crystal  space group  case  method  remark  isotropic ¹³⁷Ba hyperfine coupling a [MHz]  anisotropic ¹³⁷Ba hyperfine parameter b (A∥ = a + 2b) [MHz]
monoclinic hafnium dioxide  P2_1/c, No. 14  Ba at the Hf position (Ba_Hf), charge -1, spin 1/2, about C1 symmetry, nucleus: Ba with 8 O at 2.38 to 3.27 Å, part of the defect, 4.43 Å from the atom with the most spin  DD-PBE0 on HSE06 geometries  this charge is never the stable one; the isotropic part lacks core polarization  88.0  28.3